At the GGA-PBEsol level, Hg2BeTe3 (space group P-3m1) shows an atomic volume of 24.2 Å3/atom. According to MGGAC, Ti4PtSe10 (space group P-3m1, trigonal) (remark: doubtful: so small a gap may close between the k-points) has a theoretical E_gap of 0.07 eV. According to PBEsol+D3(BJ), tin(IV) oxide (space group Ama2, orthorhombic) has a harmonic average of the effective mass of holes over crystal directions of 1.630 m_0. At the GGA-PBEsol level, an ultrathin sheet of SnTiS2Se2 (remark: without LO-TO splitting) shows a highest phonon wavenumber at q = 0 (without LO–TO splitting) of 343 cm^-1. According to HSE, CaSc2Pt3 (space group P4/mmm, tetragonal) (remark: doubtful: it includes the strain energy of another functional's geometry) has an E_f of -1.26 eV/atom. At the HSE level, Au2HgSiSTe3 (space group Cm, monoclinic) shows a theoretical lowest direct band-gap energy E_dir of 0.836 eV and a harmonic average of the effective mass of holes over crystal directions of 0.213 m_0. According to HSE, RhPt6Ag3 (space group P3m1, trigonal) has a theoretical E_gap of 0.00 eV. According to SCAN, Li3NbS2Se2 (space group Cmm2, orthorhombic) has a theoretical E_gap of 2.77 eV.